DFT results

| Formula | Symmetry | Theory | O–H nearest-neighbor distance [Å] | V–O nearest-neighbor distance [Å] | V–Cl nearest-neighbor distance [Å] | V–Br nearest-neighbor distance [Å] |
|---|---|---|---|---|---|---|
| V₂(OH)₂BrCl | P3m1 | r2SCAN+U+rVV10 | 0.97 | 2.18 | 2.51 | 2.63 |